Crystal, Space group, Functional, Elastic constant C44 [GPa], Poisson's ratio (Hill average)
AlB5P6, No. 187, GFN1-xTB (tight binding), 4.38, 0.333